Computed values

At the PBEsol level, YCu$_{4}$Ga$_{8}$ (C2/m) shows a DOS within ~0.4 eV of E$_{F}$ of 0.286 states/eV per atom.
At the OFR2 level, substitutional Sn on the Au site (Sn$_{Au}$) in purple plague (AuAl$_{2}$) (Fm-3m) (5% Sn doping) shows a DOS within ~0.4 eV of E$_{F}$ of 0.284 states/eV per atom.
At the HSE03 level, substitutional Fe on the Ir site (Fe$_{Ir}$) in Ca$_{2}$RuIrSn$_{4}$ (Amm2) (1 in every 4 substituted) shows a DOS within ~0.4 eV of E$_{F}$ of 0.383 states/eV per atom, a spin polarisation near the Fermi level of -1.90 %, a total spin magnetic moment of the cell of 2.743 μ_B and a largest local magnetic moment (spin contribution) of 3.012 μ_B.
At the r2SCAN level, a neutral O vacancy (V$_{O}$) in BaPtBiO$_{6}$ (P312) (simulation box of 27 atoms) shows a DOS within ~0.4 eV of E$_{F}$ of 0.519 states/eV per atom.